DFT results

With r2SCAN, we obtain for monoclinic Ga₂Au₅ (C2/c) a volume of 18.1 Å³ per atom.
Calculations on orthorhombic lithium magnesium nitride with r2SCAN+rVV10 yield a volume of 10.3 Å³ per atom.